Simulation summary

r2SCAN run on monoclinic LaZrF₇ (P2₁, No. 4) finished: dNN(Zr–F) = 2.01 Å, dNN(La–F) = 2.32 Å
r2SCAN run on hexagonal LaAl₃Ge₂ (P6₃/mmc, No. 194) finished: dNN(Al–Ge) = 2.60 Å, NN Al–Al separation = 2.88 Å, dNN(La–Ge) = 3.26 Å
r2SCAN run on orthorhombic potassium pentafluorobismuthate(III) (K₂BiF₅) (Pnma, No. 62) finished: dNN(Bi–F) = 2.20 Å, dNN(K–F) = 2.69 Å
r2SCAN+rVV10 run on monoclinic Tl₂PbTcBr₈ (P2/m, No. 10) finished: dNN(Tc–Br) = 2.49 Å, dNN(Pb–Br) = 2.99 Å, dNN(Tl–Br) = 3.11 Å
r2SCAN run on tetragonal VPd₄Al (P4/mmm, No. 123) finished: dNN(Pd–Al) = 2.57 Å, dNN(V–Pd) = 2.68 Å
r2SCAN run on rhombohedral ScNb₃(PO₄)₆ (R3, No. 146) finished: dNN(P–O) = 1.49 Å, dNN(Nb–O) = 1.94 Å, dNN(Sc–O) = 2.06 Å
r2SCAN run on Fe3AsN (I4/mcm) finished: dNN(Fe–N) = 2.00 Å, dNN(Fe–As) = 2.44 Å
r2SCAN+rVV10 run on monoclinic Cs₃Sm₂TbTe₆ (C2/m, No. 12) finished: dNN(Tb–Te) = 3.11 Å, dNN(Sm–Te) = 3.15 Å, dNN(Cs–Te) = 3.77 Å
r2SCAN run on cubic rubidium (Rb) (Fm3̄m, No. 225) finished: NN Rb–Rb separation = 5.13 Å
r2SCAN run on trigonal Cs₃Tl(SeO₃)₂ (P3̄m1, No. 164) finished: dNN(Se–O) = 1.70 Å, dNN(Tl–O) = 2.80 Å, dNN(Cs–O) = 3.12 Å
r2SCAN run on Rh2BiSb (P-6m2) finished: dNN(Rh–Sb) = 2.71 Å, dNN(Rh–Bi) = 2.76 Å
r2SCAN run on tetragonal La₂Ni₃AgAs₄ (P4̄m2, No. 115) finished: dNN(Ni–As) = 2.39 Å, dNN(Ag–As) = 2.58 Å, dNN(La–As) = 3.19 Å
r2SCAN+rVV10 run on monoclinic Cs₃Ga₂S₄ (C2/c, No. 15) finished: dNN(Ga–S) = 2.34 Å, dNN(Cs–S) = 3.34 Å
r2SCAN+U run on RbPaVO4 (Imma) finished: dNN(Pa–O) = 2.10 Å, dNN(V–O) = 2.20 Å, dNN(Rb–O) = 2.54 Å
r2SCAN run on orthorhombic LuNi (Pnma, No. 62) finished: NN Ni–Ni separation = 2.46 Å, dNN(Lu–Ni) = 2.80 Å
r2SCAN run on Ca3Co4Si4 (I-43m) finished: dNN(Co–Si) = 2.25 Å, dNN(Ca–Si) = 2.90 Å
r2SCAN run on hexagonal Hf₃Ti₂Pt₃ (P6₃/mcm, No. 193) finished: NN Ti–Ti separation = 2.56 Å, dNN(Ti–Pt) = 2.77 Å, dNN(Hf–Pt) = 2.81 Å
r2SCAN run on Nb8Ir (Fmmm) finished: NN Nb–Nb separation = 2.78 Å, dNN(Nb–Ir) = 2.80 Å
r2SCAN run on Zr3Ni4Bi4 (I-42m) finished: dNN(Zr–Ni) = 2.60 Å, dNN(Ni–Bi) = 2.64 Å
r2SCAN+rVV10 run on monoclinic RbUS₄ (C2/c, No. 15) finished: NN S–S separation = 2.08 Å, dNN(U–S) = 2.59 Å, dNN(Rb–S) = 3.35 Å
r2SCAN run on monoclinic Mg₃Ga₃Al (C2/m, No. 12) finished: NN Ga–Ga separation = 2.46 Å, dNN(Ga–Al) = 2.52 Å, dNN(Mg–Ga) = 2.80 Å
r2SCAN run on tetragonal ScGaGe₂ (I4/mmm, No. 139) finished: NN Ge–Ge separation = 2.85 Å, dNN(Sc–Ga) = 2.85 Å
r2SCAN run on UPt2Si2 (C2/m) finished: NN Si–Si separation = 2.35 Å, dNN(Pt–Si) = 2.47 Å, dNN(U–Si) = 3.04 Å
r2SCAN run on monoclinic Zr₃In₇ (C2/m, No. 12) finished: NN In–In separation = 3.01 Å, dNN(Zr–In) = 3.05 Å
r2SCAN+rVV10 run on monoclinic Li₃Nd₂SmTe₆ (C2/m, No. 12) finished: dNN(Li–Te) = 3.05 Å, dNN(Sm–Te) = 3.13 Å, dNN(Nd–Te) = 3.16 Å
r2SCAN run on orthorhombic LaFe₆Al₆ (Immm, No. 71) finished: NN Fe–Fe separation = 2.49 Å, dNN(Fe–Al) = 2.55 Å, NN Al–Al separation = 2.62 Å, dNN(La–Al) = 3.00 Å
r2SCAN run on monoclinic Yb₂O₂(SO₄) (C2/c, No. 15) finished: dNN(S–O) = 1.47 Å, dNN(Yb–O) = 2.21 Å
r2SCAN run on Rh2In9 (P21/c) finished: dNN(Rh–In) = 2.66 Å
r2SCAN run on tetragonal Ru₂TaSi (I4/mmm, No. 139) finished: dNN(Ru–Si) = 2.65 Å, dNN(Ru–Ta) = 2.65 Å
r2SCAN run on orthorhombic Ti₅Cr (Cmmm, No. 65) finished: dNN(Ti–Cr) = 2.77 Å, NN Ti–Ti separation = 2.79 Å
r2SCAN run on monoclinic Li₂Mn₃PuS₆ (C2/m, No. 12) finished: dNN(Mn–S) = 2.57 Å, dNN(Li–S) = 2.67 Å, dNN(Pu–S) = 2.69 Å
r2SCAN+rVV10 run on rhombohedral Ag₂PbCdCl₆ (R3̄, No. 148) finished: dNN(Cd–Cl) = 2.63 Å, dNN(Ag–Cl) = 2.66 Å, dNN(Pb–Cl) = 2.88 Å